## Zn2Sn2SbP3 (space group Pmm2), pair: P Sb
a learned potential results
cost of the cheapest exchange of two atoms by a learned potential, in cells that it relaxed and DFT didn't: -0.17 eV
height of the lowest other order in the smallest cells, or in any if it lies clearly below the crystal, by a learned potential, in cells that it relaxed and DFT didn't: -12 meV per atom

## AlIr₂La (space group No. 166), pair: Al Ir
a learned potential results
cost of the cheapest exchange of two atoms by a learned potential, in cells that it relaxed and DFT didn't: 1.08 eV
height of the lowest other order in the smallest cells, or in any if it lies clearly below the crystal, by a learned potential, in cells that it relaxed and DFT didn't: 68 meV per atom

## TaSeS (space group P63/mmc), pair: S Se
a learned potential results
cost of the cheapest exchange of two atoms by a learned potential, in cells that it relaxed and DFT didn't: -0.06 eV
height of the lowest other order in the smallest cells, or in any if it lies clearly below the crystal, by a learned potential, in cells that it relaxed and DFT didn't: -3 meV per atom

## Ag₅Pd₄Pr (space group No. 123), pair: Ag Pd
a learned potential results
cost of the cheapest exchange of two atoms by a learned potential, in cells that it relaxed and DFT didn't: 0.04 eV
height of the lowest other order in the smallest cells, or in any if it lies clearly below the crystal, by a learned potential, in cells that it relaxed and DFT didn't: 4 meV per atom

## Zr2Nb3Se (space group P4/nmm), pair: Nb Zr
a learned potential results
cost of the cheapest exchange of two atoms by a learned potential, in cells that it relaxed and DFT didn't: 0.15 eV
height of the lowest other order in the smallest cells, or in any if it lies clearly below the crystal, by a learned potential, in cells that it relaxed and DFT didn't: 9 meV per atom